DFT results

Calculations on RuCpEt(CO)2 adsorbed on β-Si3N4(0001) with 6.0 NH2 and 6.0 NH per nm² (molecularly adsorbed at 0.67 per nm²) with ωB97M-V//r2SCAN+rVV10 (remark: not checked against measurements) yield a binding energy to the surface (negative if bound) of -0.63 eV. Calculations on SiMe3(NMe2) adsorbed on amorphous SiO2 with 4.1 OH per nm² (molecularly adsorbed at 0.69 per nm²) with RPBE-D3//r2SCAN+rVV10 (remark: the same calculation in r2SCAN+rVV10 missed its lab check; one small patch, and a learned potential made the glass; the surface is metastable, as it has a lower form) yield a binding energy to the surface (negative if bound) of -1.11 eV. With optB88-vdW//rev-vdW-DF2, we obtain for WCl₅ on Si-terminated tetragonal WSi₂(112) (remark: the same calculation in rev-vdW-DF2 missed its lab check) a ΔE_ads (negative for stable adsorption) of -2.88 eV and a formation energy, ΔE_form, using solid W, HCl gas and H₂ gas as references of -3.95 eV. Calculations on phenol adsorbed on fluorinated α-Al2O3(0001), with 15.3 bridging F per nm² (molecularly adsorbed at 0.73 per nm²) with rev-vdW-DF2//r2SCAN+rVV10 (remark: not checked against measurements) yield a binding energy to the surface (negative if bound) of -0.38 eV. Calculations on atomic O adsorbed on bare monoclinic ZrO₂(001) (adsorbate density 0.93 nm^-2) with HSE06-D3//r2SCAN+rVV10 (remark: not checked against measurements; the surface is metastable, as it has a lower form) yield a binding energy to the surface (negative if bound) of -2.85 eV and an adsorption energy using one-half the total energy of free O₂ as the zero of -0.13 eV. Calculations on H₂S adsorbate on a clean InAs(110) substrate (molecularly adsorbed at 0.64 per nm²) with ωB97M-V//r2SCAN+rVV10 (remark: the same calculation in r2SCAN+rVV10 missed its lab check) yield a binding energy to the surface (negative if bound) of -0.73 eV. With ωB97M-V//r2SCAN+rVV10, we obtain for adsorption system of H₂O₂ on hydroxylated Y₂O₃(111) (bixbyite), 3.1 bridging OH nm^-2 (molecularly adsorbed at 0.52 per nm²) (remark: not checked against measurements; at best metastable, as a reacted form is lower in r2SCAN+rVV10; a bond of the surface opens) a binding energy to the surface (negative if bound) of -1.38 eV. With RPBE//rev-vdW-DF2, we obtain for SiH₃F on the Si-terminated IrSi(011) surface (axes b < a < c) (remark: the same calculation in rev-vdW-DF2 missed its lab check; some starts fell apart, so it may be short-lived) a ΔE_ads (negative for stable adsorption) of 0.15 eV and a formation energy E_f with respect to gaseous HF, SiH₄ and H₂ of -0.83 eV. Calculations on SiH4 adsorbed on Rh(111) precovered with 4.0 Cl per nm² (1.01 nm² cell) with RPBE//rev-vdW-DF2 (remark: the same calculation in rev-vdW-DF2 missed its lab check on clean surfaces; an adsorbed state may be short-lived; it may split as it lands) yield a ΔE_ads (negative for stable adsorption) of 0.16 eV. With rev-vdW-DF2, we obtain for NO adsorbed on Mo(110), with half a layer of O in threefold hollows (2×1) (coverage 0.89 per nm², intact) (remark: not checked against measurements; a bond of the surface opens) a binding energy to the surface (negative if bound) of -2.98 eV. With RPBE, we obtain for H adatom on clean Ni(100) (adsorbate density 1.04 nm^-2) (remark: the same calculation in r2SCAN+rVV10 missed its lab check) a binding energy to the surface (negative if bound) of -2.61 eV and an adsorption energy using one-half the total energy of free H₂ as the zero of -0.32 eV. With RPBE-D3//r2SCAN+rVV10, we obtain for CF₂ adsorbed on hydroxylated β-Ga₂O₃(010) with 5.8 terminal OH and 5.8 bridging OH per nm² (molecularly adsorbed at 0.73 per nm²) (remark: not checked against measurements; at best metastable, as a reacted form is lower in r2SCAN+rVV10; a bond of the surface opens) a binding energy to the surface (negative if bound) of -1.36 eV. Calculations on H2O adsorbed on Ir(111) precovered with 9.7 O per nm² (1.03 nm² cell) with r2SCAN+rVV10//rev-vdW-DF2 (remark: the same calculation in rev-vdW-DF2 missed its lab check on clean surfaces; the layer rearranges into a higher form than its reference, and a lower one may exist; the search may have missed a lower arrangement of the layer) yield a ΔE_ads (negative for stable adsorption) of -0.54 eV and a ΔE_ads relative to the clean surface (positive = weaker adsorption) of 0.16 eV. Calculations on GeH₄ adsorbate on Si(110) with a complete Si–H termination layer (molecularly adsorbed at 0.80 per nm²) with r2SCAN+rVV10 (remark: not checked against measurements) yield a binding energy to the surface (negative if bound) of -0.15 eV. With rev-vdW-DF2, we obtain for HCl on the bare cobalt (0001) surface (molecularly adsorbed at 1.19 per nm²) (remark: the same calculation in r2SCAN+rVV10 missed its lab check; at best metastable, as a reacted form is lower in r2SCAN+rVV10) a binding energy to the surface (negative if bound) of -0.22 eV. Calculations on SiCl3OH adsorbed on Si-terminated hexagonal MoSi2(10-11) with optB88-vdW//rev-vdW-DF2 (remark: the same calculation in rev-vdW-DF2 missed its lab check) yield a ΔE_ads (negative for stable adsorption) of -0.66 eV and a formation energy referenced to gas-phase H₂O, SiH₄, HCl and H₂ of -4.06 eV. Calculations on HF on an amorphous HfO₂ film surface with [OH] = 6.7 nm⁻² (molecularly adsorbed at 0.84 per nm²) with ωB97M-V//r2SCAN+rVV10 (remark: not checked against measurements; partly dissociated, with a bond stretched by over 18%; one small patch, and a learned potential made the glass; at best metastable, as a reacted form is lower in r2SCAN+rVV10) yield a binding energy to the surface (negative if bound) of -0.81 eV. Calculations on acetone adsorbed on bare cubic TaN(100), distorted (coverage 0.65 per nm², intact) with vdW-DF2 (remark: the same calculation in r2SCAN+rVV10 missed its lab check; the thin slab distorts; the surface is metastable, as it has a lower form) yield a binding energy to the surface (negative if bound) of -1.72 eV. Calculations on CF₂ adsorbed on the clean anatase TiO₂(101) surface (molecularly adsorbed at 0.86 per nm²) with RPA+rSE@PBEsol//r2SCAN+rVV10 (remark: not checked against measurements; at best metastable, as a reacted form is lower in r2SCAN+rVV10) yield a binding energy to the surface (negative if bound) of -1.09 eV. Calculations on F₂ on free-standing single-layer h-BN (molecularly adsorbed at 0.74 per nm²) with rev-vdW-DF2//r2SCAN+rVV10 (remark: not checked against measurements; at best metastable, as a reacted form is lower in r2SCAN+rVV10) yield a binding energy to the surface (negative if bound) of -0.36 eV. Calculations on TiI₄/C49-TiSi₂(021) (Si-terminated, a < c < b) with RPBE//rev-vdW-DF2 (remark: the same calculation in rev-vdW-DF2 missed its lab check; the surface itself rearranges) yield a ΔE_ads (negative for stable adsorption) of -0.15 eV and a formation energy, ΔE_form, using solid Ti, HI gas and H₂ gas as references of -4.52 eV. Calculations on Al(CH3)2Cl/In₀.₅Ga₀.₅As(110) (clean surface) (molecularly adsorbed at 0.69 per nm²) with HSE06-D3//r2SCAN+rVV10 (remark: the same calculation in r2SCAN+rVV10 missed its lab check; the alloy is an ordered stand-in; counts from the monomer, though the vapour can be largely dimers) yield a binding energy to the surface (negative if bound) of -1.89 eV. With r2SCAN+rVV10//rev-vdW-DF2, we obtain for N₂H₄ adsorbed on a (0001) ruthenium surface already carrying 2.5 acetylacetonate groups per square nanometer (1.59 nm² cell, acac: acetylacetonate) (remark: the same calculation in rev-vdW-DF2 missed its lab check on clean surfaces) a ΔE_ads (negative for stable adsorption) of -2.40 eV. Calculations on N(CH3)3 adsorbed on W(110) with optB88-vdW//rev-vdW-DF2 (remark: the same calculation in rev-vdW-DF2 missed its lab check) yield a ΔE_ads (negative for stable adsorption) of -1.28 eV and a formation energy E_f with respect to gaseous CH₄, NH₃ and H₂ of 1.33 eV.